Crystal	Case	Theory	⁶⁹Ga quadrupolar coupling constant CQ [MHz]	net spin within the atom's Voronoi cell [electrons]
wurtzite gallium(III) nitride	substitutional K impurity at the Ga site, charge -1, spin 1/2, about Cs symmetry, nucleus: Ga with 4 N at 1.93 to 1.94 Å, 1.94 Å from the atom with the most spin, mean of 2 alike	PBEsol on HSE06 geometries	12.4	-0.004